Calculated properties

[r²SCAN] intermetallic Co6NiPt (P-6m2, No. 187): density ρ = 11.10 g/cc, ΔE vs. competing phases = 23 meV per atom, E_coh per atom = 4.88 eV/atom, total density of states (TDOS) at E_F = 0.47 per eV per atom
[r²SCAN] ZnCoFe2V2O10 (Pmn21, No. 31): density ρ = 4.09 g/cc, ΔE vs. competing phases = 34 meV per atom, E_coh per atom = 5.31 eV/atom